Calculated properties

When a Zn atom (bonded to 4 O; 2.34 Å from the defect) at interstitial H (charge -1; as H on metal; nearest metals Ga at 1.7 Å, Zn at 1.8 Å, Zn at 2.3 Å, Ga at 2.4 Å and Ga at 3.5 Å) in In-Ga-Zn oxide (amorphous, 1:1:2 metal atomic ratio) is calculated with r2SCAN meta-GGA (remark: such values missed their lab check; a learned potential made the glass; usually not the lowest form at this charge), the ⁶⁷Zn quadrupole coupling constant (C_Q) is -17.3 MHz and the electric field gradient asymmetry parameter is 0.48.
We ran HSE06 on r²SCAN geometries on a Zn atom (bonded to 4 O at 1.89 to 2.01 Å) (the higher in coupling of 2 such) in amorphous Ga-Zn oxide (Ga:Zn = 5:1) (defect-free, quenched sample 5) (remark: such values missed their lab check; a learned potential made the glass) and found that its ⁶⁷Zn quadrupole coupling constant (C_Q) is -13.1 MHz.
When a Zn atom (bonded to 4 O; 2.48 Å from the defect) at interstitial H (charge -1; as a hydroxyl; nearest metals Zn at 2.2 Å, Zn at 2.4 Å, Zn at 2.5 Å, Zn at 2.5 Å and Zn at 2.6 Å) in non-crystalline In-Zn oxide of metal composition In:Zn = 1:2 is calculated with LAK on r²SCAN geometries (remark: such values missed their lab check; a learned potential made the glass; it may ionize in a larger cell; metals trap two of the electrons, and in HSE06 such forms are almost never as stable as charge +1; includes a lasting rearrangement of the glass), the ⁶⁷Zn quadrupole coupling constant (C_Q) is -23.4 MHz.
We ran r2SCAN meta-GGA on a Zn atom (bonded to 4 O at 1.90 to 2.13 Å) in In-Ga-Zn oxide (amorphous, 1:3:6 metal atomic ratio) (defect-free, quenched sample 6) (remark: such values missed their lab check; a learned potential made the glass) and found that its ⁶⁷Zn quadrupole coupling constant (C_Q) is -24.8 MHz and its electric field gradient asymmetry parameter is 0.88.
When a Zn atom (bonded to 4 O at 1.95 to 1.98 Å) in non-crystalline In-Zn oxide of metal composition In:Zn = 1:5 (defect-free, quenched sample 6) is calculated with HSE06 on r²SCAN geometries (remark: such values missed their lab check; a learned potential made the glass), the ⁶⁷Zn quadrupole coupling constant (C_Q) is 8.3 MHz.
When a Zn atom (bonded to 4 O at 1.86 to 2.15 Å) in non-crystalline Ga-Zn oxide of metal composition Ga:Zn = 1:2 (defect-free, quenched sample 5) is calculated with r2SCAN meta-GGA (remark: such values missed their lab check; a learned potential made the glass), the ⁶⁷Zn quadrupole coupling constant (C_Q) is -35.9 MHz and the electric field gradient asymmetry parameter is 0.64.
When a Zn atom (with a share of the trapped electrons; neighbours O at 1.90, 2.07 and 2.13 Å; nearest metal In at 2.56 Å; 3.78 Å from the defect) at interstitial H (charge -1; as a hydroxyl; nearest metals Zn at 2.5 Å, Zn at 2.7 Å, In at 2.7 Å, In at 3.0 Å and In at 3.0 Å) in non-crystalline In-Zn oxide of metal composition In:Zn = 2:1 is calculated with LAK on r²SCAN geometries (remark: such values missed their lab check; a learned potential made the glass; the structure isn't a minimum in HSE06; it may ionize in a larger cell; metals trap two of the electrons, and in HSE06 such forms are almost never as stable as charge +1; includes a lasting rearrangement of the glass; the sign means little, as η is near 1), the ⁶⁷Zn quadrupole coupling constant (C_Q) is -20.3 MHz and the electric field gradient asymmetry parameter is 0.98.
When a Zn atom (bonded to 4 O; 3.94 Å from the defect) at an O vacancy with one H 2.8 Å away (charge -1; as H on metal; the missing O was bonded to 1 Ga and 2 Zn; the metals nearest to the vacant site are Zn at 1.5 Å, Ga at 1.6 Å, Zn at 1.9 Å, Zn at 3.2 Å and Zn at 3.5 Å) in non-crystalline Ga-Zn oxide of metal composition Ga:Zn = 1:5 is calculated with HSE06 on r²SCAN geometries (remark: such values missed their lab check; a learned potential made the glass; metals trap two of the electrons, and in HSE06 such forms are almost never as stable as charge +1; the sign means little, as η is near 1), the ⁶⁷Zn quadrupole coupling constant (C_Q) is 21.4 MHz.
We ran r2SCAN meta-GGA on a Zn atom (bonded to 4 O at 1.97 to 2.02 Å) in non-crystalline In-Zn oxide of metal composition In:Zn = 1:3 (defect-free, quenched sample 7) (remark: such values missed their lab check; a learned potential made the glass; the sign means little, as η is near 1) and found that its ⁶⁷Zn quadrupole coupling constant (C_Q) is 11.8 MHz and its electric field gradient asymmetry parameter is 0.99.
When a Zn atom (bonded to 5 O; to 6 O without the defect; 2.34 Å from the defect) at an O vacancy (charge 0; the missing O was bonded to 2 Ga and 1 Zn; nearest metals Ga at 1.5 Å, Ga at 1.5 Å, Zn at 2.3 Å, Ga at 2.9 Å and Ga at 3.3 Å) in non-crystalline Ga-Zn oxide of metal composition Ga:Zn = 2:1 is calculated with r2SCAN meta-GGA (remark: such values missed their lab check; a learned potential made the glass), the ⁶⁷Zn quadrupole coupling constant (C_Q) is 14.9 MHz and the electric field gradient asymmetry parameter is 0.40.
We ran HSE06 on r²SCAN geometries on a Zn atom (bonded to 3 O and 1 H; to 4 O without the defect; 1.67 Å from the defect) at an O vacancy holding one H (charge +1; as H on metal; the missing O was bonded to 2 Ga and 1 Zn; nearest metals Ga at 1.5 Å, Ga at 2.1 Å, Zn at 2.3 Å, Ga at 3.3 Å and Ga at 3.4 Å) in non-crystalline Ga-Zn oxide of metal composition Ga:Zn = 1:1 (remark: such values missed their lab check; a learned potential made the glass) and found that its ⁶⁷Zn quadrupole coupling constant (C_Q) is -24.6 MHz.
We ran HSE06 on r²SCAN geometries on a Zn atom (bonded to 5 O at 1.95 to 2.42 Å) in In-Ga-Zn oxide (amorphous, 2:3:1 metal atomic ratio) (defect-free, quenched sample 7) (remark: such values missed their lab check; a learned potential made the glass) and found that its ⁶⁷Zn quadrupole coupling constant (C_Q) is -21.6 MHz.
When a Zn atom (bonded to 4 O; 2.78 Å from the defect) at an O vacancy holding two H (charge +2; as one H on metal and a hydroxyl; the missing O was bonded to 2 In and 1 Zn; nearest metals In at 1.8 Å, Zn at 2.5 Å, Zn at 2.7 Å, In at 2.8 Å and Zn at 3.2 Å) in In-Ga-Zn oxide (amorphous, 2:1:2 metal atomic ratio) is calculated with HSE06 on r²SCAN geometries (remark: such values missed their lab check; a learned potential made the glass; the structure isn't a minimum in HSE06; includes a lasting rearrangement of the glass; the sign means little, as η is near 1), the ⁶⁷Zn quadrupole coupling constant (C_Q) is -12.5 MHz.
We ran LAK on r²SCAN geometries on a Zn atom (bonded to 4 O; 2.90 Å from the defect) at interstitial H (charge -1; as a hydroxyl; nearest metals In at 2.6 Å, In at 2.6 Å, In at 2.7 Å, Zn at 2.9 Å and In at 2.9 Å) in non-crystalline In-Zn oxide of metal composition In:Zn = 5:1 (remark: such values missed their lab check; a learned potential made the glass; it may ionize in a larger cell; metals trap two of the electrons, and in HSE06 such forms are almost never as stable as charge +1; includes a lasting rearrangement of the glass) and found that its ⁶⁷Zn quadrupole coupling constant (C_Q) is 19.8 MHz.
When a Zn atom (bonded to 4 O at 1.89 to 2.11 Å) in In-Ga-Zn oxide (amorphous, 1:3:2 metal atomic ratio) (defect-free, quenched sample 8) is calculated with HSE06 on r²SCAN geometries (remark: such values missed their lab check; a learned potential made the glass), the ⁶⁷Zn quadrupole coupling constant (C_Q) is -23.7 MHz.
When a Zn atom (bonded to 5 O at 1.95 to 2.41 Å) in amorphous In-Ga-Zn oxide (In:Ga:Zn = 2:1:3) (defect-free, quenched sample 4) is calculated with r2SCAN meta-GGA (remark: such values missed their lab check; a learned potential made the glass), the ⁶⁷Zn quadrupole coupling constant (C_Q) is 16.9 MHz and the electric field gradient asymmetry parameter is 0.59.
We ran r2SCAN meta-GGA on a Zn atom (bonded to 4 O at 1.93 to 2.01 Å) in amorphous InGaZnO4 cooled from the melt at 3 K/ps (defect-free, quenched sample 6) (remark: such values missed their lab check; a learned potential made the glass) and found that its ⁶⁷Zn quadrupole coupling constant (C_Q) is 12.7 MHz and its electric field gradient asymmetry parameter is 0.57.
When a Zn atom (bonded to 4 O at 1.90 to 2.03 Å) (the higher in coupling of 2 such) in non-crystalline In-Zn oxide of metal composition In:Zn = 1:1 (defect-free, quenched sample 5) is calculated with HSE06 on r²SCAN geometries (remark: such values missed their lab check; a learned potential made the glass), the ⁶⁷Zn quadrupole coupling constant (C_Q) is 23.7 MHz.
We ran r2SCAN meta-GGA on a Zn atom (bonded to 3 O and 1 H; to 4 O without the defect; 1.84 Å from the defect) at an O vacancy holding one H (charge +1; as H on metal; the missing O was bonded to 1 In, 1 Ga and 1 Zn; nearest metals Ga at 2.1 Å, Zn at 2.1 Å, In at 2.7 Å, Ga at 2.7 Å and Zn at 3.1 Å) in In-Ga-Zn oxide (amorphous, 1:4:1 metal atomic ratio) (remark: such values missed their lab check; a learned potential made the glass) and found that its ⁶⁷Zn quadrupole coupling constant (C_Q) is 26.9 MHz and its electric field gradient asymmetry parameter is 0.52.
We ran r2SCAN meta-GGA on a Zn atom (bonded to 4 O at 1.91 to 2.12 Å) in amorphous In-Ga-Zn oxide (In:Ga:Zn = 5:1:3) (defect-free, quenched sample 6) (remark: such values missed their lab check; a learned potential made the glass) and found that its ⁶⁷Zn quadrupole coupling constant (C_Q) is 25.8 MHz and its electric field gradient asymmetry parameter is 0.23.
When a Zn atom (bonded to 4 O; 3.18 Å from the defect) at an O vacancy holding one H (charge -1; as H on metal; the missing O was bonded to 1 Ga and 2 Zn; nearest metals Zn at 1.4 Å, Ga at 1.8 Å, Zn at 2.0 Å, Zn at 3.4 Å and In at 3.6 Å) in amorphous In-Ga-Zn oxide (In:Ga:Zn = 1:1:4) is calculated with HSE06 on r²SCAN geometries (remark: such values missed their lab check; a learned potential made the glass; it may ionize in a larger cell; metals trap two of the electrons, and in HSE06 such forms are almost never as stable as charge +1), the ⁶⁷Zn quadrupole coupling constant (C_Q) is -13.1 MHz.
When a Zn atom (bonded to 4 O at 1.96 to 2.12 Å) in In-Ga-Zn oxide (amorphous, 5:1:6 metal atomic ratio) (defect-free, quenched sample 6) is calculated with r2SCAN meta-GGA (remark: such values missed their lab check; a learned potential made the glass), the ⁶⁷Zn quadrupole coupling constant (C_Q) is 17.0 MHz and the electric field gradient asymmetry parameter is 0.21.
We ran r2SCAN meta-GGA on a Zn atom (bonded to 4 O; to 5 O without the defect; 1.92 Å from the defect) at an O vacancy (charge 0; the missing O was bonded to 1 In, 1 Ga and 1 Zn; nearest metals Ga at 1.7 Å, Zn at 1.9 Å, In at 2.4 Å, Zn at 3.0 Å and Zn at 3.5 Å) in In-Ga-Zn oxide (amorphous, 4:2:3 metal atomic ratio) (remark: such values missed their lab check; a learned potential made the glass) and found that its ⁶⁷Zn quadrupole coupling constant (C_Q) is 15.4 MHz and its electric field gradient asymmetry parameter is 0.51.